Q: What does r2SCAN+rVV10 give for CaAgSF (Pcca)?
A: The formation energy is -2.26 eV/atom.